Simulation summary

B2 CdAg, on the lattice of MgAg | PBE | density of states within about 0.2 eV of the Fermi level: 0.254 states/eV per atom | mean Fermi velocity: 14.56 10⁵ m/s | shear modulus (Hill average): 21.42 GPa | Young's modulus (Hill average): 59.92 GPa | elastic constant C11: 102.7 GPa | elastic constant C12: 96.60 GPa
Co3Ni3Sn4TeS3 (Cm) | PBEsol | density of states within about 0.4 eV of the Fermi level: 0.658 states/eV per atom
HfZr5N6 (C2/m), +1.5% uniaxial strain along [010] | r2SCAN | density of states within about 0.4 eV of the Fermi level: 0.310 states/eV per atom
Y2ScAlN4 (Pmm2), on the lattice of Y2GaAlN4 | LDA | hole mass (harmonic mean over directions): 0.361 m_e
GeHf3O8 (P-4m2) | LAK (remark: doubtful: it includes the strain energy of another functional's geometry) | formation energy: -3.16 eV per atom
AgAlTe2 (I-42d), +2.25% biaxial strain in the (001) plane | SCAN | hole mass (harmonic mean over directions): 0.292 m_e
Ru2MoCN2 (P3m1) | PBEsol | formation energy: 0.30 eV per atom
Si2GeSn (P-4m2), -1.5% biaxial strain in the (001) plane | PBE (remark: doubtful: the gap is so narrow that the bands may be crossed or inverted) | calculated band gap: 0.10 eV
Hf3S4Se2, two-dimensional (2D) nanosheet, +1.5% biaxial strain in its plane | r2SCAN | mean distance to the nearest neighbour: 2.576 Å | height between the outermost atoms: 2.974 Å | shortest distance from S to its first shell of neighbours: 2.545 Å | longest distance from S to its first shell of neighbours: 2.567 Å
Cd3ZnSe2Te2 (P3m1) | Stillinger-Weber (force field) | shear modulus (Hill average): 21.88 GPa | Young's modulus (Hill average): 57.10 GPa | elastic constant C11: 81.32 GPa | elastic constant C12: 35.32 GPa | elastic constant C13: 31.18 GPa | elastic constant C33: 81.48 GPa
PbZn4S5 (I4/mmm) | PBE | volume: 19.2 Å³ per atom
InAl2N3 (Cm), +2.4% biaxial strain in the (010) plane | PBE | energy relative to the unstrained cell: 14.41 meV/atom | mean in-plane stress, positive in tension: 7.854 GPa